{"compound": "Li", "space_group": "Fm-3m", "method": "PBE", "calculated band gap [eV]": 0.00, "measured": "Li (bcc, Im-3m): band gap 0 eV (a metal, no gap)"}
{"compound": "BaAl4", "space_group": "I4/mmm", "method": "AM05", "calculated band gap [eV]": 0.00}
{"compound": "CsLuScCAs", "space_group": "P4mm", "system": "1 + 1 superlattice", "method": "HSEsol", "calculated band gap [eV]": 1.31}
{"compound": "VW", "space_group": "Pm-3m", "system": "1:1 superlattice", "method": "PBEsol", "calculated band gap [eV]": 0.00}